Relaxed structures from a DFT study of Sn on Si's site near the interface of SiO2 on Si0.75Ge0.25(001) strained to Si

They can include metastable forms and reference structures, such as a clean host or a free molecule. Learned potentials proposed many of the starting structures, and made any amorphous part.

A periodic cell (Ge20H6O69Si112Sn, charge -2), relaxed in r2SCAN:
208
Lattice="10.8886 0 0 0 10.8886 0 0.5327 0.1803 30.2467" pbc="T T T"
O 2.842 8.214 0.13
O 8.351 2.715 0.227
Si 4.45 4.095 0.609
Si 1.689 7.108 0.566
Si 3.975 9.329 0.596
Si 1.3 1.317 0.708
Si 7.287 1.554 0.736
Si 7.468 7.393 0.746
Si 9.17 9.104 0.736
Si 9.452 3.799 0.821
Si 2.849 5.421 1.808
Si 2.855 0.06 1.933
Si 0.123 8.205 1.946
Si 5.6 8.222 1.932
Si 5.713 2.76 2.035
Si 8.328 5.539 1.954
Si 8.324 10.858 2.083
Si 0.066 2.648 2.168
Si 4.216 6.795 3.24
Si 4.224 1.423 3.308
Si 1.518 4.11 3.302
Si 1.487 9.58 3.314
Si 7.005 4.168 3.381
Si 9.708 6.828 3.36
Si 6.865 9.579 3.395
Si 9.629 1.31 3.504
Si 2.877 8.2 4.633
Si 2.882 2.789 4.691
Ge 0.149 5.444 4.748
Ge 5.539 5.47 4.731
Si 8.305 8.215 4.697
Ge 5.514 0.049 4.776
Si 8.318 2.785 4.768
Ge 0.139 10.851 4.821
Ge 1.517 1.438 6.14
Si 4.182 4.113 6.144
Ge 1.532 6.88 6.117
Ge 6.943 6.876 6.133
Si 4.151 9.534 6.127
Ge 6.923 1.45 6.162
Si 9.659 4.101 6.169
Si 9.61 9.519 6.173
Si 5.534 2.794 7.54
Si 2.859 5.489 7.527
Si 8.297 5.472 7.519
Si 5.538 8.232 7.518
Si 10.997 8.199 7.52
Si 2.837 10.913 7.521
Si 8.283 10.929 7.53
Si 11.007 2.773 7.551
Si 4.165 1.425 8.87
Si 9.615 1.423 8.902
Si 1.492 4.132 8.891
Si 6.923 4.129 8.89
Si 4.191 6.873 8.899
Si 9.637 6.851 8.877
Si 1.462 9.564 8.881
Si 6.902 9.586 8.886
Si 8.279 8.226 10.222
Ge 5.505 0.066 10.271
Si 2.854 2.794 10.263
Si 8.27 2.799 10.283
Ge 5.546 5.482 10.291
Ge 10.985 5.476 10.279
Si 2.836 8.246 10.266
Ge 10.964 10.911 10.279
Ge 1.474 1.443 11.66
Ge 6.858 1.473 11.706
Si 4.171 4.127 11.703
Si 9.604 4.143 11.691
Ge 1.491 6.877 11.691
Ge 6.956 6.883 11.684
Si 9.57 9.546 11.66
Si 4.144 9.605 11.687
Si 10.97 2.798 13.025
Si 10.911 8.191 13.033
Si 5.538 8.262 13.006
Si 8.193 10.901 13.011
Si 2.802 0.078 13.089
Si 2.851 5.482 13.089
Si 8.315 5.523 13.112
Si 5.507 2.849 13.163
Si 9.526 1.434 14.276
Si 1.37 9.562 14.34
Si 1.409 4.157 14.408
Si 4.238 6.919 14.387
Si 6.878 9.546 14.434
Si 4.108 1.469 14.504
Si 6.947 4.215 14.509
Si 9.675 6.848 14.531
Si 10.819 10.917 15.595
Si 2.737 8.198 15.653
Si 8.317 2.795 15.788
Si 2.904 3.04 15.833
Si 8.34 8.294 15.835
Ge 5.481 10.926 15.808
Ge 5.746 5.771 15.9
Ge 10.909 5.346 15.95
O 0.914 1.104 16.34
Si 4.071 4.625 17.022
Si 7.101 1.238 17.05
Si 1.693 6.651 17.074
Si 3.976 9.559 17.051
Si 9.383 9.947 17.144
O 2.241 2.798 17.366
O 8.191 0.128 17.538
O 2.952 5.69 17.526
Ge 7.105 7.119 17.507
Si 0.756 2.158 17.576
Si 9.737 3.58 17.565
H 3.101 10.465 17.85
O 6.4 1.902 18.373
O 4.595 3.846 18.351
O 1.16 7.392 18.375
H 9.056 2.641 18.537
Si 5.448 8.534 18.534
O 10.065 9.489 18.51
O 9.514 4.93 18.587
O 0.635 1.262 18.931
O 7.049 4.398 18.988
Si 5.918 3.283 19.056
Si 8.145 5.585 19.191
O 5.927 9.864 19.405
Sn 10.376 7.693 19.452
O 4.855 7.498 19.672
Si 11.019 1.373 20.452
O 5.568 3.015 20.602
O 9.414 1.197 20.681
O 8.087 5.833 20.85
Si 5.754 10.34 20.942
O 0.539 2.855 20.953
O 0.658 8.434 20.96
O 4.661 0.624 21.191
Si 4.81 7.564 21.282
O 0.849 0.229 21.356
O 3.105 2.742 21.538
O 7.169 10.877 21.471
Si 4.612 2.195 21.592
O 1.748 5.075 21.581
Si 8.699 0.289 21.811
O 3.299 7.293 21.753
O 5.281 9.034 21.788
Si 1.693 3.465 21.88
O 5.774 6.445 21.935
Si 11.184 9.671 21.867
O 9.544 9.814 21.997
Si 7.244 5.848 22.234
Si 2.472 6.164 22.525
O 7.107 4.348 22.857
O 5.234 2.432 23.081
O 8.713 1.089 23.223
O 1.237 3.17 23.406
O 3.549 5.269 23.358
O 7.875 6.779 23.429
O 0.873 9.43 23.384
O 1.499 6.834 23.62
Si 6.251 3.417 23.864
H 1.818 3.447 24.12
Si 0.737 8.096 24.27
O 10.095 7.66 24.44
Si 8.146 1.197 24.711
O 7.201 2.506 24.81
Si 8.647 7.116 24.808
O 5.416 4.367 24.886
Si 3.997 5.123 24.88
O 7.3 10.742 25.106
O 2.821 4.225 25.566
O 4.113 6.568 25.585
O 9.411 1.403 25.709
O 8.761 5.741 25.686
O 1.316 8.406 25.746
O 7.96 8.261 25.759
O 5.484 8.83 25.949
H 2.795 10.468 26.003
Si 6.963 9.5 26.091
O 0.839 2.677 26.393
Si 4.62 7.653 26.668
Si 2.177 9.351 26.727
Si 10.228 2.21 26.835
Si 2.117 3.551 26.85
O 9.418 3.575 27.188
Si 9.038 5.156 27.165
O 3.348 8.39 27.351
O 3.211 2.587 27.542
O 5.386 4.129 27.639
O 7.022 10.136 27.605
O 10.271 6.004 27.827
O 5.502 6.822 27.758
O 5.462 1.42 27.939
O 1.716 4.735 27.868
O 1.214 9.968 27.879
O 7.697 5.347 28.049
O 10.407 1.169 28.073
Si 4.658 2.794 28.223
Si 6.113 5.426 28.316
Si 6.245 0.194 28.673
Si 0.63 5.534 28.756
Si 11.066 10.773 28.82
O 9.946 9.746 29.398
O 1.411 6.759 29.47
O 5.179 10.172 29.494
H 7.716 7.349 29.555
O 7.296 0.908 29.668
O 4.479 3.097 29.808
O 10.912 4.505 29.835
H 2.347 2.418 29.934
O 5.836 5.341 29.919
O 0.927 0.386 30.156

A periodic cell (Ge20H6O69Si112Sn, charge -1, net moment 1 μB), relaxed in r2SCAN:
208
Lattice="10.8886 0 0 0 10.8886 0 0.5327 0.1803 30.2467" pbc="T T T"
O 2.837 8.217 0.13
O 8.348 2.718 0.223
Si 4.449 4.094 0.61
Si 1.684 7.111 0.56
Si 3.972 9.332 0.591
Si 1.298 1.321 0.708
Si 7.286 1.555 0.73
Si 7.465 7.395 0.741
Si 9.167 9.107 0.734
Si 9.451 3.802 0.812
Si 2.845 5.423 1.803
Si 2.854 0.065 1.93
Si 8.327 5.542 1.948
Si 0.12 8.209 1.943
Si 5.596 8.225 1.928
Si 5.713 2.762 2.035
Si 8.321 10.862 2.081
Si 0.061 2.653 2.166
Si 4.211 6.798 3.234
Si 4.222 1.426 3.305
Si 1.513 4.115 3.297
Si 1.484 9.585 3.308
Si 7.005 4.173 3.377
Si 9.704 6.832 3.355
Si 6.86 9.583 3.389
Si 9.625 1.315 3.501
Si 2.874 8.204 4.627
Si 2.878 2.794 4.685
Ge 0.144 5.449 4.743
Ge 5.536 5.474 4.724
Si 8.301 8.22 4.69
Ge 5.511 0.052 4.771
Si 8.316 2.792 4.766
Ge 0.136 10.856 4.815
Ge 1.513 1.444 6.133
Si 4.178 4.119 6.137
Ge 1.526 6.885 6.109
Ge 6.938 6.882 6.125
Si 4.147 9.539 6.121
Ge 6.917 1.455 6.155
Si 9.656 4.109 6.166
Si 9.604 9.526 6.166
Si 8.278 0.047 7.522
Si 5.528 2.798 7.532
Si 11.005 2.779 7.545
Si 2.854 5.495 7.518
Si 8.292 5.482 7.513
Si 5.534 8.239 7.511
Si 10.992 8.206 7.512
Si 2.834 10.92 7.513
Si 4.16 1.431 8.864
Si 9.609 1.431 8.893
Si 1.49 4.138 8.885
Si 6.919 4.135 8.878
Si 4.184 6.881 8.888
Si 9.631 6.862 8.872
Si 1.457 9.571 8.87
Si 6.896 9.595 8.879
Si 8.274 8.239 10.217
Ge 5.498 0.072 10.266
Si 2.85 2.8 10.258
Si 8.261 2.804 10.275
Ge 5.54 5.489 10.273
Ge 10.98 5.483 10.268
Si 2.832 8.257 10.255
Ge 10.96 10.92 10.265
Ge 1.468 1.445 11.65
Ge 6.848 1.482 11.701
Si 4.177 4.131 11.689
Si 9.598 4.15 11.676
Ge 1.485 6.888 11.675
Ge 6.94 6.894 11.665
Si 4.134 9.614 11.682
Si 9.56 9.572 11.651
Si 10.952 2.792 13.01
Si 10.918 8.223 13.011
Si 5.529 8.269 12.996
Si 8.182 10.918 13.014
Si 2.795 0.088 13.087
Si 2.86 5.5 13.061
Si 8.292 5.523 13.084
Si 5.499 2.855 13.165
Si 9.522 1.44 14.291
Si 1.438 4.132 14.361
Si 4.238 6.918 14.38
Si 1.359 9.583 14.35
Si 6.865 9.553 14.424
Si 4.095 1.478 14.51
Si 6.934 4.236 14.506
Si 9.622 6.896 14.473
Si 2.747 8.214 15.634
Si 10.808 10.926 15.622
Si 8.302 2.819 15.791
Si 2.901 3.053 15.85
Ge 11.027 5.499 15.798
Si 8.318 8.308 15.837
Ge 5.47 10.928 15.797
Ge 5.74 5.781 15.905
O 0.863 1.156 16.362
Si 7.08 1.237 17.046
Si 4.079 4.632 17.038
Si 1.742 6.696 17.117
Si 3.979 9.564 17.062
Si 9.367 9.941 17.16
O 2.215 2.844 17.382
O 8.181 0.139 17.529
Ge 7.1 7.12 17.51
Si 0.765 2.162 17.633
O 2.958 5.699 17.552
Si 9.64 3.432 17.696
H 3.089 10.467 17.848
O 6.375 1.897 18.364
O 4.593 3.858 18.371
O 1.174 7.449 18.381
O 9.506 4.876 18.534
Si 5.445 8.534 18.549
O 10.012 9.468 18.538
H 8.98 2.474 18.625
O 0.669 1.24 18.962
O 7.07 4.373 18.958
Si 5.917 3.279 19.065
Si 8.15 5.577 19.179
O 5.927 9.865 19.406
Sn 10.375 7.678 19.465
O 4.844 7.497 19.673
Si 11.054 1.347 20.492
O 5.594 3.011 20.612
O 9.447 1.178 20.697
O 8.1 5.806 20.833
O 0.567 2.836 20.967
O 0.637 8.409 20.969
Si 5.767 10.335 20.951
O 4.681 0.624 21.199
Si 4.816 7.555 21.289
O 0.878 0.194 21.379
O 3.131 2.744 21.529
O 7.19 10.866 21.456
Si 4.634 2.193 21.608
O 1.762 5.066 21.595
Si 8.713 0.28 21.828
O 3.307 7.283 21.764
O 5.295 9.024 21.787
Si 1.72 3.457 21.898
O 5.793 6.432 21.91
Si 11.189 9.644 21.896
O 9.553 9.803 22.019
Si 7.258 5.835 22.231
Si 2.489 6.151 22.545
O 7.123 4.339 22.851
O 5.252 2.433 23.092
O 8.716 1.089 23.228
O 1.269 3.145 23.417
O 3.574 5.257 23.363
O 7.89 6.775 23.413
O 0.89 9.396 23.397
O 1.517 6.812 23.642
Si 6.27 3.42 23.877
H 1.841 3.423 24.139
Si 0.747 8.068 24.296
O 10.104 7.632 24.44
Si 8.154 1.193 24.723
O 7.219 2.509 24.819
Si 8.647 7.107 24.807
O 5.441 4.378 24.891
Si 4.012 5.115 24.893
O 7.3 10.741 25.104
O 2.841 4.203 25.566
O 4.108 6.563 25.593
O 9.422 1.391 25.714
O 8.743 5.733 25.685
O 7.966 8.263 25.744
O 1.313 8.388 25.771
O 5.489 8.821 25.941
H 2.785 10.458 25.995
Si 6.964 9.496 26.088
O 0.842 2.678 26.389
Si 4.624 7.651 26.671
Si 2.179 9.347 26.738
Si 10.234 2.207 26.838
Si 2.119 3.549 26.853
O 9.417 3.57 27.183
Si 9.032 5.149 27.164
O 3.357 8.392 27.358
O 3.202 2.583 27.559
O 5.375 4.13 27.642
O 7.021 10.133 27.601
O 10.264 6.002 27.82
O 5.509 6.821 27.758
O 5.462 1.42 27.935
O 1.715 4.746 27.854
O 1.222 9.968 27.89
O 10.416 1.172 28.079
O 7.695 5.334 28.054
Si 4.656 2.79 28.228
Si 6.111 5.423 28.317
Si 6.244 0.193 28.668
Si 0.627 5.537 28.747
Si 11.07 10.774 28.825
O 9.945 9.749 29.399
O 1.404 6.761 29.466
O 5.178 10.172 29.492
H 7.712 7.349 29.551
O 7.294 0.906 29.667
O 4.484 3.089 29.815
O 10.914 4.505 29.827
H 2.343 2.424 29.935
O 5.832 5.341 29.921
O 0.925 0.384 30.166

A periodic cell (Ge20H6O69Si112Sn, charge -1, net moment 1 μB), relaxed in r2SCAN:
208
Lattice="10.8886 0 0 0 10.8886 0 0.5327 0.1803 30.2467" pbc="T T T"
O 8.341 2.682 0.245
O 2.827 8.176 0.151
Si 4.427 4.088 0.622
Si 1.674 7.074 0.586
Si 3.949 9.302 0.617
Si 1.274 1.28 0.723
Si 7.454 7.353 0.748
Si 9.143 9.078 0.734
Si 7.263 1.535 0.754
Si 9.448 3.761 0.832
Si 2.833 5.392 1.833
Si 0.098 8.17 1.948
Si 5.586 8.183 1.933
Si 2.823 0.015 1.954
Si 5.687 2.733 2.042
Si 8.318 5.5 1.958
Si 8.3 10.821 2.089
Si 0.056 2.61 2.188
Si 4.212 1.374 3.313
Si 1.514 4.063 3.319
Si 4.212 6.753 3.251
Si 1.469 9.524 3.328
Si 6.998 4.12 3.386
Si 9.7 6.779 3.365
Si 6.855 9.527 3.401
Si 9.62 1.255 3.509
Si 2.867 8.142 4.642
Si 2.875 2.731 4.702
Ge 5.532 5.415 4.735
Si 8.294 8.157 4.701
Si 8.308 2.725 4.77
Ge 0.138 5.389 4.757
Ge 0.124 10.789 4.83
Ge 5.502 10.88 4.78
Ge 1.517 1.364 6.142
Si 4.186 4.047 6.147
Ge 1.533 6.81 6.125
Ge 6.941 6.808 6.137
Si 4.147 9.468 6.132
Ge 6.923 1.38 6.166
Si 9.657 4.027 6.17
Si 9.605 9.447 6.18
Si 5.536 2.722 7.543
Si 11.005 2.688 7.549
Si 2.859 5.41 7.53
Si 8.294 5.393 7.514
Si 10.994 8.123 7.525
Si 5.533 8.157 7.519
Si 2.835 10.838 7.525
Si 8.281 10.851 7.535
Si 4.174 1.342 8.867
Si 9.624 1.33 8.909
Si 1.501 4.034 8.884
Si 6.933 4.047 8.893
Si 4.193 6.79 8.902
Si 9.641 6.755 8.872
Si 1.463 9.482 8.884
Si 6.903 9.499 8.886
Si 8.28 8.122 10.21
Si 2.86 2.696 10.262
Si 8.281 2.704 10.282
Ge 5.554 5.397 10.289
Ge 10.987 5.364 10.264
Si 2.83 8.156 10.264
Ge 10.97 10.816 10.296
Ge 5.511 10.868 10.268
Ge 1.5 1.338 11.675
Ge 6.885 1.369 11.703
Si 4.193 4.022 11.689
Si 9.631 4.025 11.693
Ge 1.489 6.755 11.67
Ge 6.965 6.79 11.689
Si 9.574 9.42 11.652
Si 4.146 9.516 11.671
Si 10.997 2.681 13.047
Si 10.903 8.043 13.022
Si 5.541 8.188 12.988
Si 8.21 10.774 12.999
Si 5.52 2.736 13.149
Si 2.876 5.385 13.061
Si 8.323 5.394 13.094
Si 2.816 10.845 13.107
Si 9.586 1.244 14.273
Si 4.245 6.833 14.35
Si 1.377 9.39 14.314
Si 1.487 4.039 14.405
Si 6.864 9.465 14.433
Si 4.149 1.351 14.509
Si 6.959 4.099 14.49
Si 9.621 6.739 14.539
Si 10.849 10.684 15.624
Si 8.325 2.603 15.706
Si 2.768 8.089 15.663
Ge 5.75 5.7 15.826
Si 8.248 8.168 15.834
Si 2.986 2.914 15.853
Ge 11.048 5.356 15.904
Ge 5.513 10.844 15.871
O 1.054 0.746 16.394
Si 10.047 3.497 17.01
Si 4.177 4.514 16.998
Si 7.196 1.112 17.122
Si 3.893 9.544 17.074
Si 1.815 6.548 17.16
Si 9.37 9.716 17.155
O 2.323 2.576 17.367
Si 0.833 1.927 17.479
Ge 6.889 7.13 17.501
O 3.027 5.522 17.568
O 8.29 10.892 17.59
H 2.971 10.484 17.762
O 4.885 3.821 18.285
H 9.585 3.753 18.382
O 6.651 1.873 18.462
O 1.329 7.269 18.486
O 9.938 9.097 18.509
Si 5.317 8.567 18.594
O 0.494 1.252 18.913
O 9.525 6.04 18.894
O 7.409 4.339 19.019
Si 6.185 3.298 19.068
Si 7.986 5.843 19.264
O 5.872 9.922 19.373
Sn 10.669 7.623 19.666
O 4.824 7.571 19.811
Si 11.012 1.593 20.448
O 5.746 3.132 20.602
O 9.411 1.465 20.729
O 0.631 3.096 20.726
O 0.945 8.86 20.817
O 7.788 6.163 20.88
Si 5.754 10.483 20.89
O 4.681 0.796 21.088
O 3.196 2.993 21.345
O 7.201 11.001 21.339
Si 4.75 7.753 21.42
O 0.864 0.554 21.453
Si 4.663 2.362 21.511
O 1.787 5.291 21.487
Si 1.764 3.668 21.717
Si 8.708 0.426 21.765
O 5.266 9.238 21.814
Si 11.266 9.931 21.834
O 9.615 9.975 21.827
O 3.235 7.537 21.897
O 5.632 6.652 22.202
Si 7.117 6.043 22.348
Si 2.412 6.333 22.556
O 7.048 4.507 22.886
O 5.189 2.566 23.035
O 8.659 1.084 23.241
O 1.276 3.281 23.21
O 3.432 5.396 23.401
O 0.838 9.589 23.362
O 7.865 6.918 23.499
O 1.321 6.951 23.561
Si 6.201 3.524 23.859
H 1.828 3.493 23.969
Si 0.685 8.261 24.26
O 10.035 7.904 24.513
Si 8.06 1.233 24.717
O 7.147 2.572 24.766
O 5.345 4.449 24.882
Si 3.909 5.174 24.908
Si 8.635 7.241 24.881
O 7.189 10.795 25.118
O 2.76 4.201 25.532
O 9.31 1.433 25.731
O 8.811 5.843 25.709
O 3.996 6.59 25.666
O 1.371 8.535 25.689
O 7.9 8.329 25.846
O 5.413 8.845 25.962
Si 6.874 9.551 26.118
H 2.827 10.582 26.104
O 0.777 2.653 26.361
Si 4.55 7.686 26.717
Si 10.162 2.23 26.84
Si 2.045 3.544 26.82
Si 2.171 9.442 26.753
O 9.393 3.623 27.177
Si 9.005 5.203 27.181
O 3.299 8.45 27.406
O 3.136 2.603 27.55
O 5.299 4.157 27.642
O 6.942 10.178 27.624
O 1.625 4.746 27.806
O 5.436 6.851 27.799
O 10.199 6.034 27.926
O 1.145 10.01 27.871
O 5.392 1.446 27.963
O 7.623 5.361 28.001
O 10.336 1.197 28.088
Si 4.582 2.818 28.232
Si 6.05 5.442 28.319
Si 6.173 0.223 28.701
Si 0.593 5.516 28.777
Si 10.999 10.795 28.827
O 9.895 9.745 29.401
O 1.41 6.714 29.492
O 5.123 10.187 29.524
H 7.707 7.3 29.559
O 7.244 0.919 29.685
O 4.417 3.114 29.819
O 10.922 4.451 29.849
O 5.816 5.329 29.929
H 2.342 2.369 29.952
O 0.861 0.385 30.172

A periodic cell (Ge20H6O69Si112Sn, charge -2), relaxed in r2SCAN:
208
Lattice="10.8886 0 0 0 10.8886 0 0.5327 0.1803 30.2467" pbc="T T T"
O 2.827 8.171 0.147
O 8.336 2.677 0.242
Si 4.439 4.08 0.618
Si 1.676 7.067 0.586
Si 3.949 9.297 0.614
Si 1.277 1.278 0.722
Si 7.458 7.35 0.75
Si 9.145 9.078 0.731
Si 7.262 1.528 0.755
Si 9.444 3.754 0.834
Si 2.837 5.382 1.828
Si 0.096 8.163 1.946
Si 5.584 8.177 1.932
Si 5.686 2.724 2.046
Si 8.315 5.493 1.96
Si 2.821 10.896 1.954
Si 8.296 10.814 2.091
Si 0.048 2.598 2.188
Si 4.206 1.367 3.316
Si 1.511 4.052 3.314
Si 4.207 6.747 3.251
Si 1.465 9.515 3.328
Si 6.995 4.113 3.39
Si 9.695 6.774 3.366
Si 6.851 9.519 3.403
Si 9.612 1.248 3.515
Si 2.86 8.133 4.643
Si 2.867 2.722 4.702
Ge 5.523 5.406 4.738
Si 8.287 8.148 4.702
Si 8.299 2.717 4.775
Ge 0.132 5.378 4.755
Ge 0.116 10.778 4.833
Ge 5.494 10.87 4.783
Ge 1.508 1.357 6.146
Ge 1.523 6.801 6.128
Ge 6.932 6.801 6.141
Si 4.137 9.458 6.136
Ge 6.912 1.372 6.172
Si 4.174 4.037 6.152
Si 9.648 4.019 6.175
Si 9.594 9.437 6.185
Si 5.52 2.71 7.548
Si 2.845 5.398 7.537
Si 8.28 5.382 7.519
Si 5.519 8.146 7.525
Si 10.98 8.11 7.53
Si 2.822 10.826 7.53
Si 8.267 10.839 7.541
Si 10.992 2.677 7.555
Si 4.158 1.331 8.876
Si 9.609 1.319 8.916
Si 1.484 4.024 8.893
Si 6.917 4.037 8.898
Si 9.625 6.743 8.88
Si 4.177 6.779 8.909
Si 1.447 9.471 8.888
Si 6.888 9.488 8.894
Si 8.262 8.109 10.22
Si 2.84 2.683 10.272
Si 8.263 2.693 10.288
Ge 10.965 5.349 10.276
Ge 5.536 5.384 10.298
Si 2.811 8.143 10.271
Ge 10.952 10.802 10.306
Ge 5.493 10.856 10.28
Ge 1.477 1.327 11.689
Ge 6.869 1.359 11.713
Si 4.17 4.011 11.699
Si 9.606 4.009 11.709
Ge 1.465 6.747 11.68
Ge 6.945 6.777 11.701
Si 9.553 9.407 11.666
Si 4.123 9.502 11.682
Si 10.878 8.028 13.041
Si 5.517 8.173 12.999
Si 8.191 10.764 13.012
Si 10.968 2.662 13.067
Si 2.846 5.372 13.068
Si 8.3 5.381 13.112
Si 2.789 10.829 13.121
Si 5.5 2.725 13.158
Si 9.567 1.218 14.305
Si 1.348 9.378 14.335
Si 1.446 4.039 14.417
Si 4.216 6.818 14.356
Si 6.844 9.451 14.441
Si 4.129 1.338 14.515
Si 6.932 4.086 14.509
Si 9.593 6.725 14.564
Si 8.298 2.586 15.724
Si 2.736 8.067 15.674
Si 10.819 10.648 15.676
Si 2.958 2.912 15.84
Ge 5.719 5.695 15.838
Si 8.226 8.167 15.85
Ge 11.015 5.348 15.945
Ge 5.485 10.823 15.879
O 1.032 0.716 16.427
Si 10.019 3.479 17.035
Si 4.137 4.509 17.001
Si 7.169 1.086 17.136
Si 3.853 9.531 17.083
Si 1.775 6.557 17.207
Si 9.351 9.674 17.231
O 2.305 2.568 17.352
Si 0.818 1.918 17.491
Ge 6.862 7.127 17.501
O 2.991 5.513 17.577
O 8.269 10.878 17.606
H 2.931 10.483 17.75
O 4.828 3.782 18.278
H 9.556 3.673 18.415
O 6.599 1.844 18.466
O 1.296 7.305 18.498
Si 5.296 8.571 18.595
O 9.867 9.023 18.57
O 9.498 5.995 18.746
O 7.361 4.319 18.943
O 0.509 1.29 18.95
Si 6.147 3.285 19.049
Si 8.007 5.804 19.191
O 5.861 9.933 19.355
O 4.825 7.587 19.831
Sn 10.693 7.588 19.872
Si 11.024 1.7 20.469
O 5.733 3.151 20.597
O 9.419 1.573 20.742
O 0.644 3.216 20.683
O 1.107 9.138 20.668
O 7.787 6.095 20.821
Si 5.798 10.499 20.872
O 4.716 0.8 21.103
O 7.254 0.139 21.276
O 3.193 2.977 21.369
O 1.907 5.344 21.438
Si 4.799 7.781 21.437
O 0.874 0.741 21.546
Si 4.67 2.367 21.514
Si 8.751 0.469 21.733
Si 1.789 3.734 21.689
O 5.356 9.254 21.82
Si 0.478 10.05 21.768
O 9.7 10.057 21.781
O 3.294 7.604 21.964
O 5.68 6.664 22.202
Si 7.163 6.032 22.303
Si 2.452 6.378 22.55
O 7.074 4.51 22.888
O 5.2 2.582 23.038
O 8.642 1.087 23.231
O 1.252 3.408 23.183
O 0.879 9.626 23.309
O 3.448 5.43 23.418
O 7.942 6.908 23.443
O 1.321 6.971 23.527
Si 6.218 3.538 23.856
H 1.829 3.555 23.937
Si 0.71 8.307 24.202
O 10.064 7.964 24.523
Si 8.059 1.239 24.705
O 7.153 2.583 24.774
Si 8.672 7.259 24.837
O 5.365 4.465 24.885
Si 3.925 5.183 24.915
O 7.181 10.807 25.123
O 2.782 4.199 25.537
O 1.428 8.575 25.627
O 9.313 1.433 25.721
O 8.85 5.869 25.686
O 4.001 6.586 25.697
O 7.89 8.326 25.799
O 5.41 8.849 25.978
Si 6.878 9.55 26.106
H 2.859 10.617 26.144
O 0.787 2.647 26.351
Si 4.548 7.692 26.735
Si 2.182 9.458 26.735
Si 10.166 2.234 26.823
Si 2.053 3.539 26.814
O 9.405 3.635 27.153
Si 9.017 5.217 27.154
O 3.292 8.459 27.413
O 3.14 2.598 27.553
O 5.303 4.156 27.64
O 6.955 10.167 27.621
O 1.621 4.734 27.805
O 5.432 6.858 27.824
O 1.12 10.003 27.836
O 10.203 6.036 27.927
O 5.4 1.439 27.957
O 7.625 5.371 27.962
O 10.335 1.207 28.079
Si 4.59 2.812 28.227
Si 6.058 5.441 28.313
Si 6.18 0.213 28.694
Si 0.592 5.508 28.776
Si 11 10.799 28.808
O 9.897 9.758 29.401
O 1.415 6.703 29.491
O 5.127 10.181 29.52
H 7.71 7.292 29.561
O 7.244 0.912 29.684
O 4.432 3.105 29.815
O 10.918 4.448 29.85
O 5.843 5.311 29.925
H 2.353 2.39 29.976
O 0.888 0.387 30.139
